Simulation summary

| crystal | case | method | remark | effective Bader charge at the TS geometry of the Si atom taking part in the reaction [e] | effective Bader charge at the TS geometry of the N atom taking part in the reaction [e] | effective Bader charge at the TS geometry of the O atom taking part in the reaction [e] |
|---|---|---|---|---|---|---|
| (101) surface of α-cristobalite SiO2 with 4.9 Q³ silanols per nm² | reaction O-SiH(NMe2)2* + OH → O-SiH(NMe2)(OH)* + NMe2 (ligand's substitution by a radical; following O-H* + SiH(NMe2)3 → O-SiH(NMe2)2* + HNMe2; the grafted Si is bonded to one O of the surface), A_cell = 1.63 nm² | r2SCAN+rVV10 | charges from the smooth valence density | 3.03 | -0.94 | -1.45 |